DFT results

[PET-OMat-S (machine-learned potential)] Sr2Cu3AgTe4 in C222 (remark: doubtful: the cell and its end members may not have kept one structure): alloy formation enthalpy from the I4/mmm parent compounds SrAg2Te2 and SrCu2Te2 = 14.74 meV/atom